First-principles data

mBEEF run on rhombohedral AgCu2In4 (R-3m, rhombohedral) (remark: doubtful: it includes the strain energy of another functional's geometry) finished: ΔHf = -0.1 eV/atom
DFT-HSE06 run on cubic Ba2BiO6P (Fm-3m, cubic) finished: ΔHf = -2.2 eV/atom
optPBE-vdW run on monoclinic BMnPb (P21/m, monoclinic) (remark: doubtful: it includes the strain energy of another functional's geometry) finished: ΔHf = 0.3 eV/atom
DFT-PBEsol run on orthorhombic CdMgSe5Zn3 (Imm2, orthorhombic) finished: ΔHf = -0.7 eV/atom